First-principles data

According to HSEsol, an antimony substitutional on silicon in spinel magnesium orthosilicate (1 in 4) (remark: doubtful) has a net spin moment of the cell of 0.500 μB and a largest spin moment on one atom of 0.106 μB.
According to DFT (PBE), a strontium substitutional on lutetium in lutetium fluoride (LuF3) (P-3m1, no. 164) (1 in 9) (remark: doubtful) has a net spin moment of the cell of 0.162 μB and a largest spin moment on one atom of 0.050 μB.